Simulation summary

DFT (r2SCAN) run on SbP5 (P21/m) finished: average net Bader charge per Sb atom = 0.79 e, average net Bader charge per P atom = -0.16 e
r2SCAN+U+rVV10 run on CsLiFe2Cl8 (cesium lithium iron chloride) (C2/m) finished: average net Bader charge per Cs atom = 0.90 e, average net Bader charge per Li atom = 0.92 e, average net Bader charge per Fe atom = 1.62 e, average net Bader charge per Cl atom = -0.63 e
DFT (r2SCAN) run on intermetallic Y3Co3Ru (Cmcm) finished: average net Bader charge per Y atom = 1.50 e, average net Bader charge per Co atom = -1.06 e, average net Bader charge per Ru atom = -1.32 e
r2SCAN+rVV10 run on Rb2SrCaCl6 (P21/c) finished: average net Bader charge per Rb atom = 0.87 e, average net Bader charge per Sr atom = 1.62 e, average net Bader charge per Ca atom = 1.60 e, average net Bader charge per Cl atom = -0.83 e